Simulation summary

Task: estimate the r2SCAN on HSE06 geometries result for a Mo_In center in c-In2O3 (charge +2, spin 1/2, on the In site with 6 O at a mean 2.19 Å, about C2 symmetry, nucleus: In with 6 O at 2.16 to 2.31 Å, 3.82 Å from the atom with the most spin, mean of 2 alike).
Answer: e²Qq/h of ¹¹⁵In 163 MHz and Voronoi atomic spin population ρ 0.001 electrons